Calculated properties

crystal  space group  case  method  remark  theoretical VBM–CBM gap [eV]
In5Ga2Sb5As2  R3m  at 3 GPa  HISS+SOC  doubtful: so small a gap may close between the k-points  0.08
Ca2Si3GeO10  P-1  -  DD-r2SCANH  -  8.12
HSF  P212121  -  DD-r2SCANH  -  4.65
B$_{3}$KS$_{5}$  P1, triclinic  -  AM05  -  2.45
AgCuHgS$_{4}$Sn  I$\bar{4}$, tetragonal  +2.25% biaxial strain in the (001) plane, other dimensions held  B3PW91  -  0.92
Cu$_{2}$I$_{6}$Te  R$\bar{3}$, rhombohedral  -  B3PW91  -  2.24
AgAsGa$_{2}$Se$_{2}$  I$\bar{4}$m2, tetragonal  -  HSE06  -  0.89
S$_{2}$Se$_{2}$Sn$_{3}$Te$_{2}$  P3m1, trigonal  on the lattice of Pt3S2Se2Te2  BEEF-vdW  -  0.00